DFT results

compound & system & theory & remark & result \\
\hline
elementary step CH$_{3}$C(CH$_{2}$)NH$_{2}$* + * → CH$_{2}$C(CH$_{2}$)NH$_{2}$* + H* on NiSi$_{2}$(111) with Si termination & - & r2SCAN+rVV10//rev-vdW-DF2 & the same calculation in rev-vdW-DF2 missed its lab check & activation barrier from the adsorbed reactant 0.59 eV; energy of the transition state relative to the gas-phase reactant -0.75 eV \\
elementary step HN(CH$_{3}$)$_{2}$* + * → N(CH$_{3}$)$_{2}$* + H* on Mo(110) & - & optB88-vdW//rev-vdW-DF2 & the same calculation in rev-vdW-DF2 missed its lab check & activation barrier from the adsorbed reactant 0.89 eV; energy of the transition state relative to the gas-phase reactant -0.46 eV \\
surface reaction BH$_{2}$N(C(CH$_{3}$)(NCH$_{3}$))(CH$_{3}$)(ads) → Me-amd(ads) + BH$_{2}$(ads) on Ru(10$\bar{1}$5) & Me-amd: N,N'-dimethylacetamidinate & rev-vdW-DF2 & this method missed its lab check & activation barrier from the adsorbed reactant 0.81 eV; energy of the transition state relative to the gas-phase reactant -2.81 eV \\
reaction CO* → C* + O* on Si-terminated MnP-type RhSi(011) (axes b < a < c) & - & rev-vdW-DF2 & this method missed its lab check; a much lower path may exist & activation barrier from the adsorbed reactant 2.48 eV; energy of the transition state relative to the gas-phase reactant 1.20 eV \\
decomposition of adsorbed Ir(cyclo[C(CHCH$_{3}$)CHCHCHCH])(1,3-cyclohexadiene) to adsorbed Ir(1,3-cyclohexadiene) and adsorbed cyclo[C(CHCH$_{3}$)CHCHCHCH] on the (111) surface of iridium & chd: 1,3-cyclohexadiene & rev-vdW-DF2 & this method missed its lab check & activation barrier from the adsorbed reactant 0.51 eV \\
elementary step chain-C6* → CCCC* + C2* over Rh(211) & chain-C6: a chain of bare carbon atoms & RPBE//rev-vdW-DF2 & - & activation barrier from the adsorbed reactant 0.99 eV \\
the reaction cyclo[CH(SiI2)CHCHCHCH]* → (Cp)* + SiI2* on Si-terminated NbSi2(10-12) & - & RPBE//rev-vdW-DF2 & a bond is so stretched that an adsorbate may be little more than its pieces; further bonds break past the saddle & activation barrier from the adsorbed reactant 0.86 eV \\
decomposition of surface-bound SiCl$_{3}$N(CH$_{3}$)$_{2}$ to surface-bound N(CH$_{3}$)$_{2}$ and SiCl$_{3}$ on silicon-terminated TaSi$_{2}$(10$\bar{1}$2) & - & r2SCAN+rVV10//rev-vdW-DF2 & the same calculation in rev-vdW-DF2 missed its lab check & activation barrier from the adsorbed reactant 1.41 eV; energy of the transition state relative to the gas-phase reactant 0.65 eV \\
Ti(CH$_{3}$)Cl* → TiCl* + CH$_{3}$* on N/Ti-terminated TiN(100) & - & rev-vdW-DF2 & this method missed its lab check & activation barrier from the adsorbed reactant 1.66 eV \\
elementary step CH$_{3}$CH$_{2}$CH$_{2}$* + * → CH$_{3}$CH$_{2}$CH* + H* on Al$_{3}$Ti(110) with Al termination & - & r2SCAN+rVV10//rev-vdW-DF2 & the same calculation in rev-vdW-DF2 missed its lab check & activation barrier from the adsorbed reactant 0.98 eV \\
the reaction CHCHCCHCHO* → CHCHCCHCO* + H* on Cu(111) & - & optB88-vdW//rev-vdW-DF2 & the same calculation in rev-vdW-DF2 missed its lab check & activation barrier from the adsorbed reactant 0.92 eV \\
surface decomposition of Al(CH$_{3}$)$_{2}$ClI* to Al(CH$_{3}$)$_{2}$I* + Cl* on the Al termination of θ-CuAl$_{2}$(001) & - & r2SCAN+rVV10//rev-vdW-DF2 & the same calculation in rev-vdW-DF2 missed its lab check; a lower path, on which other bonds change too, may exist & activation barrier from the adsorbed reactant 0.67 eV \\